## C diffusion along the Σ17 (530)[001] symmetric tilt grain boundary in bcc Mo
r2SCAN meta-GGA results
remark: this method missed its lab check
E_seg relative to the most stable bulk Mo site (negative = bound): -2.27 eV